Calculated properties

Calculations on CdPt2Al (P4/mmm) with SevenNet-l3i5 (machine-learned potential) yield a frequency of the lowest Γ-point optical mode (negative values denote imaginary frequencies) of 55.53 cm⁻¹.

Calculations on NaNbTe2 (P-6m2) with MACE-MPA-0 (machine-learned potential) yield a frequency of the lowest Γ-point optical mode (negative values denote imaginary frequencies) of 96.85 cm⁻¹.

With AM05, we obtain for PbCaSn2O6 (P4/mmm) a frequency of the lowest Γ-point optical mode (negative values denote imaginary frequencies) of -213.4 cm⁻¹.

With SevenNet-l3i5 (machine-learned potential), we obtain for Ti2Ni7 (C2/m) a frequency of the lowest Γ-point optical mode (negative values denote imaginary frequencies) of 35.83 cm⁻¹.

With DFT (PBEsol), we obtain for Sc3Pd4Zn2 (C2/m) a frequency of the lowest Γ-point optical mode (negative values denote imaginary frequencies) of 54.76 cm⁻¹.

With PET-OMat-S (machine-learned potential), we obtain for PdAu2AgIn2 (R3m) a frequency of the lowest Γ-point optical mode (negative values denote imaginary frequencies) of 48.37 cm⁻¹.

With DFT (PBEsol), we obtain for L12 YPt3 (Pm-3m) a frequency of the lowest Γ-point optical mode (negative values denote imaginary frequencies) of 124.2 cm⁻¹.

With DFT (PBEsol), we obtain for Nb3P4 (Immm) a frequency of the lowest Γ-point optical mode (negative values denote imaginary frequencies) of -204.2 cm⁻¹.

With DFT (PBEsol), we obtain for NaBaAgSnS4 (I-4) a frequency of the lowest Γ-point optical mode (negative values denote imaginary frequencies) of 36.18 cm⁻¹, a direction-averaged optical dielectric constant of 6.018 and a long-wavelength index of refraction (isotropic average) of 2.453.

With PET-OMat-S (machine-learned potential), we obtain for TaV3Ni4 (Pmm2) a frequency of the lowest Γ-point optical mode (negative values denote imaginary frequencies) of 103.8 cm⁻¹.

Calculations on Ni3Ti-type HfPd3 with MACE-MPA-0 (machine-learned potential) yield a frequency of the lowest Γ-point optical mode (negative values denote imaginary frequencies) of 65.98 cm⁻¹.

With DFT (PBEsol), we obtain for SrSnTi2O6 (R3) a frequency of the lowest Γ-point optical mode (negative values denote imaginary frequencies) of 124.9 cm⁻¹, a direction-averaged optical dielectric constant of 5.714, a long-wavelength index of refraction (isotropic average) of 2.390 and an optical birefringence (extraordinary minus ordinary) of -0.231.

With PET-MAD-S 1.6 (machine-learned potential), we obtain for ScSiGe (Cmcm) a frequency of the lowest Γ-point optical mode (negative values denote imaginary frequencies) of -41.83 cm⁻¹.

Calculations on Mg2Ru2O7 (Fd-3m) with SevenNet-0 (machine-learned potential) yield a frequency of the lowest Γ-point optical mode (negative values denote imaginary frequencies) of -139.0 cm⁻¹.

With MACE-MPA-0 (machine-learned potential), we obtain for Hf4S (Pm-3m) a frequency of the lowest Γ-point optical mode (negative values denote imaginary frequencies) of 29.96 cm⁻¹.

With DFT (PBEsol), we obtain for TiNb4Mo (F-43m) a frequency of the lowest Γ-point optical mode (negative values denote imaginary frequencies) of 105.6 cm⁻¹.

With HSE06 hybrid DFT, we obtain for Cu4PtAl5 (P4/mmm) a frequency of the lowest Γ-point optical mode (negative values denote imaginary frequencies) of 66.22 cm⁻¹.

With PET-MAD-S 1.6 (machine-learned potential), we obtain for Hg2Be3S4Se (I-4m2) a frequency of the lowest Γ-point optical mode (negative values denote imaginary frequencies) of 24.99 cm⁻¹.

With MACE-MPA-0 (machine-learned potential), we obtain for Ni4Cu5 (I4/mmm) a frequency of the lowest Γ-point optical mode (negative values denote imaginary frequencies) of 147.9 cm⁻¹.

With MACE-MPA-0 (machine-learned potential), we obtain for HfZrRuCo (F-43m) a frequency of the lowest Γ-point optical mode (negative values denote imaginary frequencies) of 129.6 cm⁻¹.

Calculations on C4H12Br4FeP (F-43m) (+2% biaxial strain in the (001) plane, other dimensions held) with HSE06+D3 yield a frequency of the lowest Γ-point optical mode (negative values denote imaginary frequencies) of 34.04 cm⁻¹.

With SevenNet-0 (machine-learned potential), we obtain for Ba2SrZr2TiO9 (P-3m1) a frequency of the lowest Γ-point optical mode (negative values denote imaginary frequencies) of -88.55 cm⁻¹.

With BEEF-vdW, we obtain for Mg2In2S3Te2 (P-3m1) a frequency of the lowest Γ-point optical mode (negative values denote imaginary frequencies) of 20.35 cm⁻¹.

Calculations on Fe2Pd3Ni3 (Pmmm) with DFT-LDA yield a frequency of the lowest Γ-point optical mode (negative values denote imaginary frequencies) of 125.6 cm⁻¹.